Calculated properties

Task: estimate the r2SCAN meta-GGA result for BiO6PdPt [P-31c, No. 163].
Answer: interband ε2 (0.5 eV) 11, interband ε2 (0.75 eV) 11, interband ε2 (1 eV) 6.0, interband ε2 (1.25 eV) 3.1, interband ε2 (1.5 eV) 3.8 and interband ε2 (2 eV) 5.9

Q: What does r²SCAN+rVV10 give for AcKSe4Si [P2_1/m, No. 11]?
A: The field gradient Vzz (Si) is 1.02 ×10²¹ V/m² and the field gradient's asymmetry (Si) is 0.97.

Q: What does r2SCAN meta-GGA give for FeCo6Ge [P-6m2]?
A: The permittivity at 633 nm (ε1) is -6.9 and the permittivity at 633 nm (ε2) is 27.

Task: estimate the r2SCAN meta-GGA result for GeTi3 [Pmmn, No. 59].
Answer: electrons per atom (filled shells, Ti 3d) 3.0, band centre from the Fermi level (filled shells, Ti 3d) -1.46 eV, electrons per atom (filled shells, Ge 4s) 1.4, band centre from the Fermi level (filled shells, Ge 4s) -9.43 eV, electrons per atom (filled shells, Ge 4p) 3.3 and band centre from the Fermi level (filled shells, Ge 4p) -3.45 eV

Task: estimate the r2SCAN meta-GGA result for MgMnB14 [Imma].
Answer: mean spins with what they induce (Mn) 4.6 μB

Q: What does r2SCAN meta-GGA give for MgCrIr2 [P4/mmm]?
A: The mean Bader basin volume (Mg) is 4.8 Å³, the mean Bader basin volume (Cr) is 8.9 Å³ and the mean Bader basin volume (Ir) is 21.5 Å³.

Q: What does r2SCAN meta-GGA give for PdSmZn [P-62m, No. 189]?
A: The volume is 20.2 Å³ per atom.

Q: What does r²SCAN+rVV10 give for C6H15BrN2O4 [P2_1, No. 4]?
A: The electrons per atom (filled shells, N 2p) is 3.9, the band centre from the valence band top (filled shells, N 2p) is -7.29 eV, the electrons per atom (filled shells, Br 4p) is 5.6 and the band centre from the valence band top (filled shells, Br 4p) is -0.54 eV.